SnSi4C5 (R3m), -1.5% biaxial strain in the (0001) plane; GFN1-xTB (tight binding); calculated bandgap energy 1.68 eV
NbMo2CN2 (P-6m2), +1% biaxial strain in the (11-20) plane, other dimensions held; LDA; electronic density of states near the Fermi level (within about 0.2 eV) 0.298 states/eV per atom
O₆Pb₂ScTa (Pmm2, No. 25); PBEsol; conduction-band effective mass 0.32 m_0
CdMg₂Se₄Zn (P4mm, No. 99); PBE (remark: without LO-TO splitting); top zone-centre optical mode 232 cm^-1
O₆Pb₂SbV (Amm2, No. 38), +2.25% (100) biaxial strain; PBE; strain component in the direction normal to (100) -0.873 %
O₇ScSi₂Y (C2/m, No. 12), ordered C2 structure with 67% unlike-atom pairs; PBEsol (remark: doubtful); direction-averaged hole mass mh (harmonic mean) 2.796 m_0
α-quartz-type AlO₄P; LDA; calculated bandgap energy 5.57 eV [observed: AlO4P (phase not stated): optical gap = 8.1 eV]
Co3Cu2 (C2/m), +1.6% biaxial strain in the (100) plane; AM05; electronic density of states near the Fermi level (within about 0.2 eV) 1.088 states/eV per atom; spin polarization around the Fermi energy -68.71 %; highest spin magnetic moment among all atomic sites 1.560 μ_B; strain energy 4.086 meV per atom; mean in-plane stress σ∥ (positive = tensile) 3.574 GPa
Se₂W, nanosheet, uniaxial strain of +6% in the sheet plane, transverse to the shortest primitive vector, no Poisson relaxation; HSE06; E_vac − EF 5.08 eV
rock-salt ZnS (Fm-3m); PBEsol (remark: doubtful: it includes the strain energy of another functional's geometry); ΔE relative to P3m1 268.4 meV per atom
Be3ZnO3S (Pm); SevenNet-0 (machine-learned potential); modulus of rigidity (Hill average) 57.22 GPa; Hill-averaged Young's modulus 145.2 GPa
Ni₃PtSi₄ (Pm, No. 6); r2SCAN; electronic density of states near the Fermi level (within about 0.2 eV) 0.247 states/eV per atom
GePb₇ (P-43m, No. 215); LDA; electronic density of states near the Fermi level (within about 0.2 eV) 0.279 states/eV per atom
C₂Ca₃Cd₂Hf₃ (P-4m2, No. 115); r2SCAN; heat of formation -0.14 eV/atom
Hf2Ni3Si4 (Cmce), +2% biaxial strain in the (001) plane; r2SCAN; unit cell dimension a 5.250 Å; lattice parameter b 13.84 Å; c 6.732 Å; density ρ 8.764 g/cc; ⟨dNN⟩ 2.415 Å; shortest Ni–X distance (X in the first shell) 2.302 Å
ordered W₀.₂₅Mo₀.₇₅Se₂ (P-6m2, No. 187); HSE06@PBE; calculated bandgap energy 1.17 eV